Simulation summary

r²SCAN on HSE06 geometries run on wurtzite AlN [P63mc], Hf on Al's site next to Zr on Al's site, charge 0, spin 1, about Cs symmetry, nucleus: Al with 4 N at 1.82 to 1.90 Å, 3.22 Å from the atom with the most spin, mean of 2 alike (remark: the ground state is unsure; the isotropic part lacks core polarization) finished: ²⁷Al Fermi contact coupling A_iso = 15.9 MHz, b(²⁷Al) = (A∥ − A_iso)/2 = 1.04 MHz
r²SCAN-D4/SMD//B3LYP-D4 run on hydrolytic scission of the Si–O linkage of Si(NH2)3-OSiH3, a molecular model of silicon oxynitride, facilitated by NH3 in aqueous medium, associative pathway, 3 additional explicit waters, etchant concentration 1 mol/L (remark: this method missed its lab check; in ωB97M-V/SMD it lies below a neighboring minimum, so is no barrier from that side) finished: relative free energy of the second transition structure (H transfer) at 25 °C, with the sum of the isolated reactants set to zero = 28.0 kJ/mol
ωB97M-V//ωB97X-D3(BJ) run on protolytic elimination of HI from SiH2I2 + PH3 to form PH2SiH2I in the gas phase finished: Eckart tunnelling correction κ for the highest-energy TS at 100 °C = 1.7, Eckart tunnelling correction κ for the highest-energy TS at 200 °C = 1.4, Eckart tunnelling correction κ for the highest-energy TS at 300 °C = 1.2, Eckart tunnelling correction κ for the highest-energy TS at 400 °C = 1.2
binary-encounter-Bethe (BEB) theory on G0W0 levels//ωB97X-D3(BJ) run on gaseous Y(NMe2)3, name: tris(dimethylamido)yttrium (remark: not checked against measurements) finished: kiz (Maxwellian, Te = 2 eV) = 1.8e-15 m³/s, kiz (Maxwellian, Te = 3 eV) = 1e-14 m³/s, kiz (Maxwellian, Te = 5 eV) = 5.4e-14 m³/s, kiz (Maxwellian, Te = 10 eV) = 2.4e-13 m³/s